Simulation summary

According to DFT-r2SCAN, an extra Tl atom in porous organosilicate glass (SiCOH) with two methyl groups to three Si (in charge state +1, mean value across supercells) (remark: the glass is a bond-switching model; a saddle is unconfirmed) has a Bader charge of Tl (at the transition state of migration) of 0.86 e, a net spin moment (at the transition state of migration) of 0.0 μB, a distance from Tl to its nearest atom (at the transition state of migration) of 2.71 Å and a strain energy of the glass (at the transition state of migration) of 0.42 eV.